Calculated properties

PBEsol ΔSCF on r2SCAN+rVV10 geometries gives an O atom (in CH4GaO; bonded to H and Ga, and to Ga of the surface) of the adsorbed product of the step O-GaMe2* + H2O → O-GaMe(OH)* + CH4 (earlier: GaMe3 binds at O-H and loses Me as CH4) on OH-terminated amorphous InGaZnO4 (6.9 OH nm⁻²) (coverage 0.86 per nm²) (remark: not checked against measurements; one small patch, and a learned potential made the glass; the surface is metastable, as it has a lower form; the product may have lower forms) an oxygen 1s core-electron binding energy shift (ΔCEBE) from O bonded to 2 H in gaseous H2O of -2.31 eV.